Simulation summary

Ti transport along the coincidence interface of Mo(110) with β-Si<sub>3</sub>N<sub>4</sub>(0001), lattices matched 15:2 by surface cells, in-plane rotation 19.5°, Si<sub>3</sub>N<sub>4</sub> lattice strained to fit by 3.6% and 1.5%
functional: GGA-PBEsol
remark: the same calculation in r2SCAN missed its lab check; an idealized interface
segregation energy relative to the most stable site in bulk Mo (negative = favourable): -0.59 eV

W diffusion along a Σ9 symmetric tilt grain boundary in bcc Mo with (221) boundary plane and [1-10] tilt axis
functional: RPBE
remark: the same calculation in r2SCAN missed its lab check
segregation energy relative to the most stable site in bulk Mo (negative = favourable): 0.01 eV